First-principles data

Q: What does r2SCAN+rVV10 give for 2,2,6,6-tetramethyl-3,5-heptanedione (enol) adsorbed on hydroxylated monoclinic HfO2(-111), with 2.3 terminal OH and 2.3 bridging OH per nm² (coverage 0.57 per nm², intact) (remark: at best metastable, as a reacted form is lower in r2SCAN+rVV10)?
A: The length of the shortest adsorbate-to-surface O-Hf bond is 2.31 Å, the shortest H···acceptor distance in an O-H···O hydrogen bond from the adsorbate is 1.89 Å, the largest change in oxygen-hydrogen bond length on adsorption is -0.029 Å and the largest change in carbon-oxygen bond length on adsorption is 0.014 Å.